OZn, O vacancy paired with S incorporated on the O sublattice, charge 0, Cs symmetry, local vibrational mode: the 2nd highest of 3, in a phonon gap by DFT-r2SCAN (remark: its lab check passed, but had no case like this) => harmonic vibrational wavenumber 346 1/cm, harmonic frequency with ³⁴S substituted for the defect's ³²S 339 1/cm
CH3CHNHCH3* → CH3CNHCH3* + H* on Co/Si-terminated CoSi2(110) by RPBE//rev-vdW-DF2 => forward barrier Ea,fwd, referenced to the adsorbed reactant 1.25 eV
CH3CH2CH2* → CH3CHCH2* + H* on Pt(111) by RPBE//rev-vdW-DF2 (remark: not checked against measurements) => energy of reaction with all species adsorbed separately -0.13 eV
amorphous Ga-Zn oxide (Ga:Zn = 5:1), O atom (neighbours Ga at 1.88 Å (which has 5 O), Ga at 1.91 Å (3 O), Ga at 1.99 Å (6 O); 3.51 Å from the defect) at an O vacancy holding one H (charge 0; as H on metal; the missing O was bonded to 3 Ga; nearest metals Ga at 2.0 Å, Ga at 2.0 Å, Ga at 2.1 Å, Ga at 3.2 Å and Ga at 3.4 Å) by HSE06 on r²SCAN geometries (remark: not checked against measurements; a learned potential made the glass; it may ionize in a larger cell; this form is never the stable one in HSE06) => isotropic hyperfine interaction constant of the ¹⁷O nucleus -113 MHz, smallest-magnitude principal value of the ¹⁷O hyperfine tensor -104 MHz, oxygen-17 principal hyperfine parameter A of intermediate magnitude -105 MHz, ¹⁷O HFC tensor principal value of greatest magnitude -131 MHz
a-In-Ga-O (cation ratio In:Ga = 1:2), In atom (bonded to 4 O; 3.12 Å from the defect) at interstitial H (charge -1; as H on metal; nearest metals In at 1.7 Å, In at 2.3 Å, Ga at 3.0 Å, In at 3.1 Å and Ga at 3.1 Å) by HSE06 on r²SCAN geometries (remark: such values missed their lab check, which had only other elements; a learned potential made the glass; usually not the lowest form at this charge) => ¹¹⁵In nuclear quadrupole coupling constant (C_Q) -313 MHz
amorphous InGaZnO_x (In/Ga/Zn molar ratio 1/4/1), O atom (bonded to 1 In, 1 Ga and 1 Zn; 2.86 Å from the defect) at an O vacancy holding one H (charge +1; as H on metal; the missing O was bonded to 1 In and 2 Ga; nearest metals Ga at 2.0 Å, In at 2.1 Å, Ga at 2.2 Å, Ga at 3.1 Å and In at 3.6 Å) by DFT-r2SCAN (remark: such values missed their lab check; a learned potential made the glass) => ¹⁷O QCC (C_Q) 5.06 MHz, EFG asymmetry parameter η 0.72
Si(111) surface with each topmost Si atom bonded to one F atom, etch step (*Si)2SiF2 + Br2(g) → (*Si)SiBrF2 + *SiBr (Br2 breaking the Si-Si back bond; once the site has reacted with 1 F2), 1.15 nm² surface cell by HSE06-D3(BJ)//r²SCAN+rVV10 with a ωB97M-V cluster correction (remark: r2SCAN+rVV10 missed its lab check on barriers; a lower path may exist; an adsorbed atom starts beneath the surface) => barrier height ΔE‡ above the adsorbed pre-reaction complex 1.32 eV, transition-state energy relative to the separated reactants 1.11 eV, overall reaction barrier, taken as the greatest climb from any state to one after it 1.32 eV
the reaction Si2Cl6* → SiCl2SiCl3* + Cl* on Ni/Si-terminated NiSi(111) precovered with 1.9 (EtCp) per nm², 1.54 nm² cell by optB88-vdW//rev-vdW-DF2 (remark: the same calculation in rev-vdW-DF2 missed its lab check on clean surfaces' barriers; the barrier may be too low, as DFT didn't follow the whole path) => forward barrier Ea,fwd, referenced to the adsorbed reactant 0.57 eV, TS energy vs. gas-phase reactant -0.27 eV
hydroxylated monoclinic HfO2(-111), with 2.3 terminal OH and 2.3 bridging OH per nm², C atom (in C5HF6O2; bonded to O and 2 C; one of 2 alike) of reacted hexafluoroacetylacetone (enol) (split into C5HF6O2 (on Hf) and H (on O)), coverage 0.76 per nm² by r²SCAN ΔSCF on r²SCAN+rVV10 geometries (remark: not checked against measurements; other products may be lower; less sure, as electrons probably drifted into a level that the hole pulls down) => core-level C 1s binding-energy shift (relative to C bonded to O and 2 C in gaseous Hhfac, a mean over 2 such atoms) -1.58 eV, final-state (screening) part of the C 1s shift (relative to C bonded to O and 2 C in gaseous Hhfac, a mean over 2 such atoms) -1.43 eV
fluorinated (0001)-oriented alpha-phase Al2O3, fluorine areal density 10.2×10¹⁴ cm⁻², reaction Al* + F* + SiBr4(g) → AlBr* + SiFBr3(g) at a top Al atom (originally bonded to 3 F and 3 O), on a reconstructed surface, cell area 1.37 nm² by r²SCAN+rVV10 (remark: not checked against measurements; the surface has many rebuilt forms, and lower ones may exist) => ΔE of ligand uptake -0.58 eV
α-cristobalite SiO2(101) slab with 4.9 single Si–OH groups per square nanometer of surface, reaction O-H* + BEt3 → O-BEt2* + C2H6 (first ligand exchange), 1.63 nm² supercell by r²SCAN+rVV10 => energy of the slab's highest occupied state with respect to vacuum prior to reaction -8.31 eV, E_LUMO of the slab vs. vacuum (before the step) -1.59 eV, transition-state shift in the cell's outward dipole with respect to the surface before the reaction step 0.21 e Å
cubic BN (F-43m) with Se at 1.56% of the N positions and a dopant density of 1.3 × 10²¹ /cm³, without spin-orbit coupling, periodic arrangement of neutral dopant atoms, undoped bulk r2SCAN cell dimensions by DFT-r2SCAN (remark: not checked against measurements) => shift of the lowest split CBM level upon doping -0.270 eV, spectral weight (split conduction band edge, lowest level) 32 %, conduction band edge shift ΔEc on doping (second-lowest split level) -0.060 eV, spectral weight of the second-lowest sublevel of the split CBM 66 %
wurtzite GaN co-doped with Be (4.17% of cation sites) and Ge (4.17% of cation sites), stress-free, Ga44Be2Ge2N48 SQS supercell, one configuration by DFT-HSE06 (remark: not checked against measurements) => lattice constant a 3.168 Å, unit-cell edge c 5.151 Å
monoclinic GaInO4Zn (space group P2/m, monoclinic), Ga vacancy paired with W incorporated on the In sublattice, Ga and Zn ordered in rows, charge -1, spin 1/2, on the In site with 6 O at a mean 2.19 Å, about C1 symmetry, nucleus: Zn with 4 O at 1.96 to 2.01 Å, 3.62 Å from the atom with the most spin by DFT-HSE06 (remark: sensitive to the k-mesh) => ⁶⁷Zn electric quadrupole coupling e²qQ/h 6.98 MHz, EFG asymmetry parameter η 0.65, net unpaired spin inside the atomic Voronoi polyhedron 0.002 electrons, PAW-sphere s spin population of the atom 0.001 electrons, integrated p spin density inside the atomic PAW sphere 0.001 electrons
atomic H on the ferromagnetic Co(0001) surface, the most weakly bound atom of an adsorbed layer of 10.5 H atoms/nm² (5 per cell), with the others left on the surface, most stable site by rev-vdW-DF2 => H height above the topmost atoms of the clean surface 0.97 Å, H–Co nearest-neighbour distance 1.70 Å, minimum separation between this H and the remaining H adatoms 2.54 Å, q_Bader(H) -0.25 e, slab magnetic moment change -1.4 μ_B
AlHF2* → AlHF* + F* on Ir(111) by harmonic transition-state theory on RPBE//rev-vdW-DF2 (remark: no saddle was found on the path) => log₁₀ of the surface reaction probability per collision from the gas phase at 300 °C 0.0
protonolysis reaction In(CH3)3(g) + HBr(g) → In(CH3)2Br(g) + CH4(g) by PW6B95-D3(BJ)//ωB97X-D3(BJ) => reaction enthalpy ΔHr (298 K) -185.6 kJ mol⁻¹
SiH3Cl* → SiH3* + Cl* over Si-terminated NbSi2(10-12) in the presence of 7.8 CH3 per nm², surface cell area 1.53 nm² by r²SCAN+rVV10//rev-vdW-DF2 (remark: the same calculation in rev-vdW-DF2 missed its lab check on clean surfaces' barriers; the barrier may be too high, as the path starts above the reactants' lowest state; the surface itself rearranges; the layer rearranges into a higher form than its reference, and a lower one may exist; may include a further rebuilding of the surface; the barrier may be too low, as DFT didn't follow the whole path) => TS energy vs. gas-phase reactant 0.49 eV, change in transition-state energy from the clean surface, with both energies relative to the gas 1.29 eV
fourth transition state (TS4) of water attack on the Si-O bond of the SiO2 model cluster SiF3-OSi(OH)3 in aqueous solution, 1 further explicit water, in pure water, associative path; at this point: Si-O breaks by B3LYP-D4/C-PCM => Si–O distance to the leaving group 2.097 Å, abs(ν_imag) 58 1/cm
bare, unpassivated (10-10) AlN, surface Al atom (bonded to 3 N, and to Cl of the adsorbate; 0.1 Å below the adsorbate-free surface's top heavy atom; one of 2 alike) beside intact adsorbed Si2Cl6, adsorbed at an areal density of 1.08/nm² by PBEsol ΔSCF on r²SCAN+rVV10 geometries (remark: its lab check passed, but had no case like this; at best metastable, as a reacted form is lower) => Al 2p3/2 CLS relative to the substrate component 0.65 eV
surface reaction NH3(ads) → NH2(ads) + H(ads) on Mo(110) precovered with 2.3 ethylcyclopentadienyl groups per nm², surface cell area 1.75 nm² by RPBE//rev-vdW-DF2 => ETS − E(separately adsorbed products) 1.24 eV
cubic CSi (space group F-43m, cubic), F_i at the Si-terminated core of the Lomer dislocation, Burgers vector 1/2⟨110⟩, line along ⟨110⟩, glide plane (001), core structure: 5/7 ring, one defect per 12.3 Å of line by DFT-r2SCAN (remark: the crystal between the cell's cores is strongly sheared) => dNN(F) at the dislocation core, q = +1 1.71 Å, q_Löwdin(F) at the dislocation core, defect charge q = +1 -0.38 e, distance r from the core center, most stable site, charge state +1 1.4 Å, excess Voronoi volume, in the undecorated dislocation core, of the lowest-energy site for defect charge +1 3.2 %
hexagonal La2O3 (space group P-3m1), F on O's site next to Si on La's site, charge +2, at a 6-fold site of O, Cs symmetry by DFT-r2SCAN => Si–O separation averaged over 4 neighbours of the defect's silicon atom (70-site supercell, single-k-point sampling) 1.658 Å, shortest defect bond length d_F-La from a single-k-point calculation in the 70-site supercell 2.554 Å, total spin magnetic moment 0 μ_B
AsGa, Se incorporated on the As sublattice paired with O incorporated on the As sublattice, charge +1, spin 1/2, about Cs symmetry, nucleus: As with 4 Ga at 2.45 to 2.47 Å, 10.24 Å from the atom with the most spin by r²SCAN on HSE06 geometries (remark: this charge is never the stable one; rough, as it's sensitive to the k-mesh) => eQV_zz/h at the ⁷⁵As nucleus -9.43 MHz
sublimation Sn3(Me)6S3(s) → Sn3(Me)6S3(g), molecular solid, space group P43212, 4 formula units in the primitive cell by r²SCAN+rVV10//rev-vdW-DF2 (remark: the same calculation in rev-vdW-DF2 missed its lab check on differences between like compounds) => sublimation enthalpy ΔH_sub at 298 K 117.4 kJ mol⁻¹
As-terminated In0.5Ga0.5As(001) capped with Al2O3, As atom (bonded to 1 Ga at 2.48 Å, 1 As at 2.48 Å and 1 In at 2.63 Å; 1.4 Å from the defect's centre; 1.0 Å into the In0.5Ga0.5As from the interface) at an As dangling bond (backed by one As, one Ga and one In) with added F (charge -2; at the interface) in a stack by DFT-HSE06 (remark: one small model of the interface; the alloy is an ordered stand-in; the passivant doesn't stay bonded at the defect; the defect has rebonded away from its first site) => net charge on As from ground-state IAO population analysis -0.04 e
perovskite SrZrO3 with 1 In for Zr and 1 interstitial H in 8 formula units, lowest arrangement found, stress-free, space group P1 by r²SCAN+rVV10 (remark: not checked against measurements) => calculated E_gap 4.1 eV
reaction Ru(cymene)(chd)* + O* → Ru(cyclo[C(CH(CH2)(CH3))CHCHC(CH3)CHCH])(chd)* + OH* on Ru(10-15) precovered with 5.9 O per nm², 1.69 nm² cell, chd: 1,3-cyclohexadiene, cymene: p-cymene by rev-vdW-DF2 (remark: this method missed its lab check on clean surfaces' barriers; the layer rearranges into a higher form than its reference, and a lower one may exist; an adsorbate's ring lies on the surface, and has nearly left its metal; an adsorbed state may be short-lived; it may split as it lands; the barrier may be far too high, as the path may not begin at the reactant's lowest pose; the search may have missed a lower arrangement of the layer) => transition-state energy relative to the separately adsorbed reactants 1.73 eV
bixbyite Y2O3(111) with a fluorinated surface holding 9.3 F per nm², etch step *YF3 + HF(g) → *YF3-F + H (on 1 O), where F is shared with Y (HF splitting its H-F bond), 1.94 nm² surface cell by HSE06-D3(BJ)//r²SCAN+rVV10 (remark: not checked against measurements; an adsorbed atom ends beneath the surface; the surface has many forms, and lower ones may exist) => energy of the same dissociation from the separated reactants to its lowest product found, which may be bonded otherwise than in the equation -0.62 eV
bixbyite In2O3 (space group Ia-3), Ga on In's site next to N on O's site, charge 0, spin 1/2, on the In site with 6 O at a mean 2.19 Å, about C1 symmetry, nucleus: In with 5 O at 2.10 to 2.22 Å and 1 N at 2.49 Å, 2.49 Å from the atom with the most spin by PBEsol on HSE06 geometries (remark: the isotropic part lacks core polarization) => indium-115 isotropic HFC constant -148 MHz, ¹¹⁵In anisotropic HF coupling A_aniso (A∥ = A_iso + 2A_aniso) 11.4 MHz
abstraction Al(C2H5)3(g) + H(g) → Al(C2H4)(C2H5)2(g) + H2(g) by transition-state theory with Eckart tunneling on CCSD(T)//ωB97X-D3(BJ) (remark: this method's rates of abstraction were about tenfold off measurements) => log₁₀[k∞(100 °C)/(cm³ molec⁻¹ s⁻¹)] -13.6, log₁₀[k∞(200 °C)/(cm³ molec⁻¹ s⁻¹)] -13.1, log₁₀[k∞(300 °C)/(cm³ molec⁻¹ s⁻¹)] -12.7, log₁₀[k∞(400 °C)/(cm³ molec⁻¹ s⁻¹)] -12.4
o-Hf0.5Zr0.5O2 (Pca2₁, polar) with 1.56% of O sites vacant and uncompensated, lattice-matched to the polar phase's (001) plane under +2% biaxial strain, own minimum-energy orientation, cation disorder from a single Hf16Zr16O63 SQS by DFT (LDA) (remark: not checked against measurements) => ΔE vs. polar Pca21 film -7.5 meV per formula unit